We ran rev-vdW-DF2 on the band of the antisymmetric Si-O stretch of OH bonded to Si (mixed with the bend of OH bonded to Si; one mode per cell) at the reacting site before the step O-H* + SiMe3Cl → O-SiMe3* + HCl on amorphous SiO2 with 4.1 OH/nm² (1.5 nm² supercell) (remark: one small patch, and a learned potential made the glass) and found that its mean length of the stretching bonds is 1.624 Å. We ran rev-vdW-DF2 on the band of the antisymmetric N-H stretch of weakly hydrogen-bonded NH2 bonded to Si (2 modes per cell) at the reacting site after the step N-H* + SiPh(OMe)3 → N-SiPh(OMe)2* + MeOH on β-Si3N4(0001) with 6.0 NH2 and 6.0 NH per nm² (1.5 nm² cell) (remark: the product may have lower forms) and found that its mean length of the stretching bonds is 1.021 Å. When the band of the Ir-C stretch of CH3 bonded to Ir (one mode per cell) at the reacting site before the step Me* → CH2* + H* (earlier: Me is adsorbed alone) on pristine Ir(111) (1.0 nm² supercell) is calculated with DFT-PBEsol, the mean length of the stretching bonds is 2.107 Å. We ran rev-vdW-DF2 on the band of the O-H stretch of hydrogen-bonded OH bonded to two Al (2 modes per cell) at the reacting site before the step O-H* + (O)2MoF4* → (O)3MoF3* + HF (earlier: MoF6 binds at O-H and loses F as HF, then the grafted group loses F as HF to another O-H) on hydroxylated α-Al2O3(0001), with 15.3 bridging OH per nm² (1.4 nm² cell) and found that its mean length of the stretching bonds is 0.980 Å. When the band of the C-H stretch of CH2 bonded to C and N (the 3rd highest in wavenumber of 4 such; one mode per cell) at the reacting site after the step Si-H* + Hf(NEt2)4 → Si-Hf(NEt2)3* + HNEt2 on hydrogen-terminated silicon (100)-(2×1) with one hydrogen atom at each end of every dimer (1.2 nm² supercell) is calculated with r²SCAN+rVV10 (remark: the product may have lower forms), the mean length of the stretching bonds is 1.110 Å and the Cartesian force constant between the bond's two atoms (along the bond) is 25.0 eV/Å². We ran r²SCAN+rVV10 on the band of the Ga-O stretch of O bonded to Ga and W (mixed with the W-O stretch of O bonded to Ga and W; one mode per cell) at the reacting site after the step O-WF5* + H2O → O-WF4(OH)* + HF (earlier: WF6 binds at O-H and loses F as HF) on amorphous InGaZnO4 with 6.9 OH/nm² (1.2 nm² supercell) (remark: one small patch, and a learned potential made the glass; the product may have lower forms) and found that its mean length of the stretching bonds is 1.899 Å and its Cartesian force constant between the bond's two atoms (along the bond) is 7.2 eV/Å².